First-principles data

With PBEsol, we obtain for rutile GeO2 (ε = -3.6% along [001], all other strain components zero) an E(ε) − E(0) of 22.95 meV atom⁻¹ and a uniaxial stress (+ tensile, − compressive) of -21.96 GPa.
Calculations on B6N5P (Cm) (-2.4% biaxial strain in the (001) plane) with MACE-MPA-0 (machine-learned potential) yield an E(ε) − E(0) of 13.81 meV atom⁻¹ and a ⟨σ∥⟩ (tension positive) of -13.34 GPa.
Calculations on wurtzite GaN (biaxially strained by +2% in the (0001) plane) with Stillinger-Weber (force field) yield an E(ε) − E(0) of 11.54 meV atom⁻¹ and a ⟨σ∥⟩ (tension positive) of 7.906 GPa.
With PET-OMAD-S (machine-learned potential), we obtain for Ge6Si5Sn (No. 8) (under uniaxial strain of +1.2% in the [100] direction) an E(ε) − E(0) of 1.072 meV atom⁻¹ and a uniaxial stress (+ tensile, − compressive) of 1.334 GPa.